Computed values

Fr<sub>2</sub>Pd<sub>3</sub>Te<sub>4</sub> (Fmmm), substitutional Cs impurity at the Fr site, 1 out of 8 by r2SCAN -> cell length a 6.993 Å, unit cell dimension b 12.03 Å, unit cell dimension c 15.14 Å, average distance from the dopant site to its 17 nearest neighbors 4.186 Å, relative change in volume per atom -0.312 %